Simulation summary

interstitial H near the interface of amorphous Al2O3 on ZnO(11-20) (1.8 Å into the amorphous Al2O3 from interface 1, bonded to 1 O at charge +1, bonded to 1 Al at charge -1) was studied in HSE06 (remark: one site in one model; a metastable level; this method missed its lab check), where its transition level above valence band of ZnO (0/-1) equals 1.70 eV, its transition level below conduction band of ZnO (0/-1) equals 0.82 eV, its transition level above valence band of amorphous Al2O3 (0/-1) equals 1.55 eV and its transition level below conduction band of amorphous Al2O3 (0/-1) equals 3.89 eV.